Calculated properties

r2SCAN+rVV10 predicts that tetragonal KLiF2 [I-42d] has a formation enthalpy of -3.03 eV/atom.
r2SCANh predicts that LiAlP2 [P-421m] has a formation enthalpy of -0.53 eV/atom.